{"formula": "Σ5 (310)[001] symmetric tilt grain boundary in rock-salt HfN", "xc": "RPBE", "remark": "not checked against measurements; a lower structure may exist", "EGB [J m-2]": 1.474}
{"formula": "O2 on bare low-quartz SiO2(0001) with siloxane bridges", "case": "molecular adsorbate, areal density 0.70 nm⁻²", "xc": "r²SCAN+rVV10", "surface deformation energy [eV]": 0.00, "distortion energy of the adsorbate, E_dist,ads [eV]": 0.00, "adsorbate-surface interaction energy relative to the deformed fragments [eV]": -0.12, "ΔEc,nl on adsorption (nonlocal dispersion term) [eV]": -0.08, "zero-point vibrational energy difference upon adsorption [eV]": 0.02, "largest harmonic wavenumber of the adsorbed species [cm^-1]": 1626}